DFT results

formula & symmetry & theory & incompressibility [GPa] \\
\hline
B2 Ba1 S4 & Cc, no. 9 & r²SCAN & 32 \\
C₉H₇BrN₂O₄ & P2₁, no. 4 & r²SCAN+rVV10 & 13 \\
Ba1 La1 Pt2 Sb2 & P3̄m1, no. 164 & r²SCAN+rVV10 & 80 \\
Hf3 N4 Zr1 & P6₃/mmc, no. 194 & r²SCAN & 272 \\
ScRu2Si & Cmcm & r²SCAN & 192 \\
Cl1 Lu1 O4 W1 & P1̄, no. 2 & r²SCAN & 74 \\
Al1 F6 Fe1 In1 & C2, no. 5 & r²SCAN+U & 42 \\
Ti2Ni & Fd-3m & r²SCAN & 151 \\
Hf1 Mg2 Rh3 & P3̄m1, no. 164 & r²SCAN & 153 \\
Ag1 Ca1 In1 Y1 & F4̄3m, no. 216 & r²SCAN & 54 \\
hexagonal BaTcO₃ & - & r²SCAN & 141 \\
B2 W3 & P4/mbm, no. 127 & r²SCAN & 350 \\
K2 N2 O5 S1 & Pnma, no. 62 & r²SCAN & 31 \\
Al2 Y1 Zr1 & Pmmm, no. 47 & r²SCAN & 80 \\
In1 O5 Rh1 Sr2 & Cmc2₁, no. 36 & r²SCAN & 96 \\
CaMgCu4 & F-43m & r²SCAN & 86 \\